compound  symmetry  method  result
Se2TbTl  R-3m  r2SCAN+rVV10  averaged Tl self-IFC 26 N/m; averaged Tb self-IFC 116 N/m; averaged Se self-IFC 84 N/m
Ti3Al  P63/mmc  r2SCAN  averaged Ti self-IFC 138 N/m; averaged Al self-IFC 134 N/m
GeSbF5  P1  r2SCAN+rVV10  averaged Ge self-IFC 201 N/m; averaged Sb self-IFC 309 N/m; averaged F self-IFC 104 N/m
Cu2HgSe4Si  I-42m  r2SCAN  averaged Cu self-IFC 60 N/m; averaged Hg self-IFC 62 N/m; averaged Si self-IFC 213 N/m; averaged Se self-IFC 138 N/m